Compound	Case	Theory	Remark	EA [eV]
TiCl3	two-dimensional structure, uniaxial strain εxx = +2%, x ∥ shortest lattice vector	PBEsol	doubtful	4.91
CrOCl	two-dimensional structure, uniaxial strain εyy = +0.5%, y in-plane and ⊥ shortest lattice vector	LAK	-	4.90
PuI3	two-dimensional structure	HSE06	doubtful	3.91
ordered SnSe0.75Te0.25	two-dimensional structure, strained +1.5% along both in-plane axes	r²SCAN	-	3.29
SnMoS4	two-dimensional structure, strained +3.2% along both in-plane axes	LDA	-	6.10
ZrS2	two-dimensional structure	rev-vdW-DF2	-	5.63
PbFBr	two-dimensional structure	PBEsol	-	4.14
ordered PbSe0.5Te0.5	two-dimensional structure	PBEsol	doubtful	3.52
ScGeBiTe4	two-dimensional structure, strained +1.5% along both in-plane axes	r²SCAN	doubtful	5.09
SnGeS3	two-dimensional structure	HSE06@PBE	-	3.37
InSiTe3	two-dimensional structure, strained -1.5% along both in-plane axes	LDA	-	4.42
SnS2	sheet, +1% biaxial strain in its plane	PBEsol	-	5.28
PbFI	two-dimensional structure, uniaxial strain εyy = +1%, y in-plane and ⊥ shortest lattice vector	PBEsol	-	4.28
InS	two-dimensional structure	HSE06@PBE	-	4.29
WMoS3Se	sheet	HISS	doubtful	4.25
Sc2Sb2STe5	two-dimensional structure	LDA	doubtful	4.39
GaB3N2P2	two-dimensional structure, uniaxial strain εyy = +2%, y in-plane and ⊥ shortest lattice vector	HSE06	doubtful	3.20
B2NSb	sheet	PBE0@PBE	-	3.72
BiSb3SeTe5	two-dimensional structure	r²SCAN	doubtful	4.26
PtO2	two-dimensional structure	HSE06@PBE	-	4.72
Mo2S2SeTe	sheet	WC+SOC	doubtful	4.43
ordered PtS0.5Se1.5	two-dimensional structure	LDA	doubtful	4.83
CdBr2	two-dimensional structure, uniaxial strain εyy = +1%, y in-plane and ⊥ shortest lattice vector	BLYP	-	4.29
CdCl2	two-dimensional structure	HSE06@PBE	-	3.66